Simulation summary

B6Y in Pm-3m, No. 221, rhenium substituting for yttrium (Re_{Y}), 1 in every 8 substituted | SevenNet-0 (machine-learned potential) | substitution energy 3.49 eV
PdAg5 in Cmmm, (010) surface, 12.0 Å film | PET-OMAD-S (machine-learned potential) | surface energy 1.14 J/m²
In2Te in C2/m, No. 12, (110) surface, 8.2-Å-thick slab | HSE | electron affinity 4.15 eV
Al3As3Ga4P4 in R3m, No. 160, zinc substituting for aluminum (Zn_{Al}) (site 3 of 3), 1 in every 9 substituted | PBEsol+D3(BJ) | calculated widest gap near the Fermi level 0.953 eV | calculated gap between filled and empty levels 0.000 eV
O16TiW7 in P1, No. 1 | HSE | calculated band gap 0.00 eV
CN2Zn in I-42d, No. 122, mercury substituting for zinc (Hg_{Zn}), 1 in every 12 substituted | HSE | lattice constant a 9.039 Å | lattice constant c 5.380 Å | mean distance from the doped site to its 4 nearest neighbours 2.257 Å | change in volume per atom 2.260 %
AuPdSn2Sr in P4/nmm, No. 129, (100) surface, 9.3-Å-thick slab | PET-MAD-S 1.6 (machine-learned potential) | surface energy 0.74 J/m²
Ce2InPd2 in P4/mbm, No. 127 | DFT-LDA (remark: doubtful) | spin polarisation near the Fermi level 4.87 %
Ba2InSr in P4mm, No. 99 | MS-PBEl | density of states within about 0.4 eV of the Fermi level 1.147 states/eV per atom
CuAu-type IrNb, tantalum substituting for niobium (Ta_{Nb}), 1 in every 16 substituted | GGA-PBEsol | density of states within about 0.4 eV of the Fermi level 0.829 states/eV per atom
Au3Hf2Pd in P4mm, No. 99, (110) surface, 4.9-Å-thick slab | HSE | density of states within about 0.2 eV of the Fermi level 0.541 states/eV per atom
Fe6Ni5Pd in Cmmm, No. 65, (010) surface, 5.3-Å-thick slab | HSE | calculated band gap 0.00 eV
Al2Ti in Cmmm, No. 65, silver substituting for titanium (Ag_{Ti}), 8.33% Ag substitution | r²SCAN+D3(BJ)-ATM | density of states within about 0.4 eV of the Fermi level 0.446 states/eV per atom
Ag2Ge2LaSr in P-3m1, No. 164, (11-20) surface, 9.1-Å-thick slab | r²SCAN | surface energy 1.08 J/m²
FSeZn in C2, No. 5, (100) surface, 6.8-Å-thick slab | r²SCAN+D3(BJ)-ATM | electron affinity 5.08 eV
Hf5ScAu8 in Amm2 | r²SCAN | formation energy -0.60 eV per atom